DFT results

Calculations on the reaction Mo(NH2)Br* → Mo(NH2)* + Br* on Mo/N-terminated β-Mo2N(001) with optB88-vdW//rev-vdW-DF2 (remark: this method puts whole depositions too far uphill; the program warned about an electronic state) yield a reaction energy (each species adsorbed separately) of 0.52 eV.

With optB88-vdW//r²SCAN+rVV10, we obtain for the reaction HfCl4 → HfCl3* + Cl* at a full inhibitor layer of benzaldehyde (bound by benzaldehyde → C7H5O* + ½ H2; 2.0 per nm²) on bare W(110) (1.48 nm² cell) (remark: not checked against measurements; the inhibitors move aside, over an unknown barrier) a reaction energy (from the separated reactants to the adsorbed products) of -1.35 eV.

With optB88-vdW//rev-vdW-DF2, we obtain for the reaction MoCp2* + H* → Mo(Cp)* + CpH* on Si-terminated tetragonal MoSi2(112) (remark: this method puts whole depositions too far uphill) a reaction energy (each species adsorbed separately) of -2.06 eV.

Calculations on BH₃* → BH₂* + H* on Mo(110) already carrying 1.7 × 10¹⁴ (CH₃)₃CN/cm² (1.75 nm² cell) with RPBE//rev-vdW-DF2 (remark: not checked against measurements) yield a reaction energy (each species adsorbed separately) of -0.29 eV.

With optB88-vdW//rev-vdW-DF2, we obtain for SiH₃* → SiH₂* + H* on Ru/Si-terminated RuSi(110) with the CsCl structure (remark: not checked against measurements) a reaction energy (each species adsorbed separately) of 0.30 eV.

With rev-vdW-DF2, we obtain for the F-transfer step from adsorbed CF₃C(O)CC(CF₃)O to the Rh(211) surface, CF₃C(O)CC(CF₃)O* → CF₂C(O)CC(CF₃)O* + F* (remark: not checked against measurements) a reaction energy (each species adsorbed separately) of -0.87 eV.

With r²SCAN+rVV10//rev-vdW-DF2, we obtain for splitting of chemisorbed CH₃CH₂CH₂CH₂ into adsorbed CH₃CH₂CH₂CH and a hydrogen adatom on Si-terminated CoSi₂(111) (remark: not checked against measurements) a reaction energy (each species adsorbed separately) of 0.12 eV.

Calculations on the reaction [C4H10O3P]H* + Hf(NMe2)4 → [C4H10O3P]Hf(NMe2)3* + HNMe2 (Hf(NMe2)4 = tetrakis(dimethylamido)hafnium) at a full inhibitor layer of butylphosphonic acid (bound by BuPO3H2 → PC4H10O3* + ½ H2; 5.7 per nm²), less one molecule per cell, on bare ruthenium(0001) (1.57 nm² cell) with rev-vdW-DF2//r²SCAN+rVV10 (remark: not checked against measurements; a chelated product may be lower; a product has no bond to the surface, and might desorb; the reference layer relaxed to a lower form) yield a reaction energy (from the separated reactants to the adsorbed products) of -0.83 eV.